Calculations on KGaPo$_2$ (I4/mcm) with PBEsol yield an elastic constant C44 of 10.15 GPa, a Poisson's ratio (Hill average) of 0.258, a longitudinal speed of sound in a polycrystal of 2.278 km/s, a transverse speed of sound in a polycrystal of 1.302 km/s and an elastic Debye temperature of 134.0 K. With PET-MAD-S 1.6 (machine-learned potential), we obtain for Li$_2$RaSiS$_4$ (I-42m) an elastic constant C44 of 11.39 GPa, a Poisson's ratio (Hill average) of 0.342, a longitudinal speed of sound in a polycrystal of 4.313 km/s, a transverse speed of sound in a polycrystal of 2.114 km/s and an elastic Debye temperature of 247.2 K. With PET-OMAD-S (machine-learned potential), we obtain for SrAuPdSi2 (I-4m2) an elastic constant C44 of 58.69 GPa, a Poisson's ratio (Hill average) of 0.292, a longitudinal speed of sound in a polycrystal of 4.511 km/s, a transverse speed of sound in a polycrystal of 2.445 km/s and an elastic Debye temperature of 306.6 K. Calculations on SrNi$_2$Si$_2$ (I4/mmm) with MACE-MPA-0 (machine-learned potential) yield an elastic constant C44 of 56.64 GPa, a Poisson's ratio (Hill average) of 0.209, a longitudinal speed of sound in a polycrystal of 4.973 km/s, a transverse speed of sound in a polycrystal of 3.016 km/s and an elastic Debye temperature of 386.4 K. With SevenNet-l3i5 (machine-learned potential), we obtain for LaRu$_2$Si$_2$N (I4/mmm) an elastic constant C44 of 35.69 GPa, a Poisson's ratio (Hill average) of 0.385, a longitudinal speed of sound in a polycrystal of 5.550 km/s, a transverse speed of sound in a polycrystal of 2.402 km/s and an elastic Debye temperature of 316.6 K. With PET-MAD-S 1.6 (machine-learned potential), we obtain for MgCd2Zn2S5 (R3m) an elastic constant C44 of 17.66 GPa, a Poisson's ratio (Hill average) of 0.348, a longitudinal speed of sound in a polycrystal of 4.815 km/s, a transverse speed of sound in a polycrystal of 2.326 km/s and an elastic Debye temperature of 276.0 K. Calculations on AgIn$_3$P$_2$Se$_2$ (P-4m2) with PET-OMAD-S (machine-learned potential) yield an elastic constant C44 of 30.58 GPa, a Poisson's ratio (Hill average) of 0.326, a longitudinal speed of sound in a polycrystal of 4.113 km/s, a transverse speed of sound in a polycrystal of 2.088 km/s and an elastic Debye temperature of 234.3 K. Calculations on ordered HgS$_{0.25}$Se$_{0.25}$Te$_{0.5}$ (R3m) with Stillinger-Weber (force field) yield an elastic constant C44 of 15.23 GPa, a Poisson's ratio (Hill average) of 0.350, a longitudinal speed of sound in a polycrystal of 2.945 km/s, a transverse speed of sound in a polycrystal of 1.415 km/s and an elastic Debye temperature of 152.6 K.